Simulation summary

DFT-r2SCAN run on trigonal Ba3Cu2RuO9 (space group P-3m1) finished: vibrational free energy (50 K) = 48 meV/atom, vibrational free energy (100 K) = 46 meV/atom, vibrational free energy (200 K) = 33 meV/atom, vibrational free energy (298 K) = 12 meV/atom, vibrational free energy (600 K) = -94 meV/atom, vibrational free energy (1000 K) = -292 meV/atom
DFT-HSE06 run on monoclinic BiInGeO5 (space group C2/c) finished: electronic permittivity = 4.35, refractive index = 2.09, birefringence = 0.051, reflectance below the gap = 0.124, electronic polarisability = 13.6 Å³ per formula unit
r2SCAN+rVV10 run on monoclinic SrBiCuSe3 (space group P21/m) finished: rms displacement along one axis at 0 K (Sr) = 0.046 Å, rms displacement along one axis at 0 K (Bi) = 0.036 Å, rms displacement along one axis at 0 K (Cu) = 0.057 Å, rms displacement along one axis at 0 K (Se) = 0.045 Å
r2SCAN+U run on CuNi2(PO4)2 (space group P21/c), at 300 K finished: lattice thermal conductivity = 9.6 W/(m K), isotopically pure lattice thermal conductivity = 9.8 W/(m K), lattice thermal conductivity in 100 nm grains = 5.8 W/(m K), lattice thermal diffusivity = 3.8 mm²/s, isochoric heat capacity = 2.54 MJ/(m³ K), heat capacity weighted anharmonic linewidth percent of frequency = 1.4
HSE06+SOC run on trigonal InGeSe3 (space group P-31m), electrons finished: highest power factor over relaxation time (300 K) = 1.5 ×10¹⁰ W/(m K² s), highest power factor over relaxation time (600 K) = 4.3 ×10¹⁰ W/(m K² s), highest power factor over relaxation time (900 K) = 10 ×10¹⁰ W/(m K² s)
DFT-r2SCAN run on hexagonal PrPtSb (space group P63mc) finished: resistivity at 300 K (a) = 46 μΩ cm, resistivity at 300 K (c) = 120 μΩ cm
DFT-HSE06 run on cubic Cd4TeSe3 (space group P-43m) finished: electronic permittivity = 6.39, refractive index = 2.53, birefringence = 0.000, reflectance below the gap = 0.187, electronic polarisability = 36.6 Å³ per formula unit
HSE06+SOC run on monoclinic Al2Te5 (space group C2/m) finished: undoped carriers of each sign (900 K) = 2.2e+16 per cm³